Simulation summary

Formula, Case, Theory, Remark, Result
oxygen vacancy with incorporated nitrogen near the interface between amorphous Al2O3 and the amorphous InGa3Zn2O8 beneath it, 1.1 Å from interface 1 on the amorphous InGa3Zn2O8 side, DFT-r2SCAN, one site in one model; shallow levels aren't counted; the passivant doesn't stay bonded at the defect; includes a wider rearrangement of the stack; a more oxidized form may be more stable; its depth differs with its charge, stable charge with the Fermi level at the VBM of amorphous InGa3Zn2O8 5 e
Zn substituting for Hf near the a-HfO2/a-InGa3Zn2O8 interface, "at a depth of 1.7 Å in amorphous HfO2 from interface 1, 6-fold coordinated by O", DFT-HSE06, one site in one model; shallow levels aren't counted, stable charge with the Fermi level at the VBM of amorphous InGa3Zn2O8 0.00 e; stable charge with the Fermi level at the CBM of amorphous InGa3Zn2O8 -2 e